Calculated properties

Calculations on a surface Al atom (bonded to 6 Al, and to C of the adsorbate; 0.6 Å above the adsorbate-free surface's top heavy atom) beside the adsorbed product of the step GaMe3 → GaMe2* + Me* on bare Al(111) (coverage 0.91 per nm²) with r2SCAN ΔSCF on r2SCAN+rVV10 geometries (remark: its lab check passed, but had no case like this; the product may have lower forms) yield an E_B(Al 2p3/2) (E_F = 0, calibrated to one experimental line) of 72.56 eV, an E_B(Al 2p3/2) − E_B(substrate Al 2p3/2) of -0.09 eV, an initial-state contribution to the Al 2p3/2 core-level shift relative to the substrate peak of -0.18 eV and a core-hole screening contribution to the Al 2p3/2 BE shift relative to the substrate signal of 0.09 eV.
With r2SCAN ΔSCF on r2SCAN+rVV10 geometries, we obtain for a surface Al atom (bonded to 3 O, and to Cl of the adsorbate; 0.3 Å above the adsorbate-free surface's top heavy atom; one of 3 alike) beside intact adsorbed NbCl5 on bare (0001) surface of α-Al2O3 (surface concentration Γ = 0.73 nm⁻²) (remark: its lab check passed, but had no case like this; its calibration, in a metal, may not carry over; at best metastable, as a reacted form is lower) an Al 2p3/2 core ionization energy (relative to the vacuum level of the surface with no adsorbate, calibrated using one experimental peak) of 78.88 eV.
Calculations on a surface Al atom (bonded to 3 N, and to F of the adsorbate; 0.1 Å below the adsorbate-free surface's top heavy atom) beside reacted hexafluoroacetylacetone (enol) (split into C5H2F5O2 (on Al and N) and F (on Al)) on bare AlN(10-10) (coverage 1.08 per nm²) with r2SCAN ΔSCF on r2SCAN+rVV10 geometries (remark: its lab check passed, but had no case like this; its calibration, in a metal, may not carry over; other products may be lower) yield an Al 2p3/2 core ionization energy (relative to the vacuum level of the surface with no adsorbate, calibrated using one experimental peak) of 78.43 eV.